Computed values

Compound; Space group; System; Theory; Remark; Binding energy (of the most stable configuration found, positive if they attract) [eV]
Cu; Fm-3m; Ti-P pair (Ti on Cu's site and P on Cu's site), 108-site supercell; PBEsol on rescaled r2SCAN geometries; the same calculation in r2SCAN missed its lab check on indium's pairs in Cu and Ag; 0.270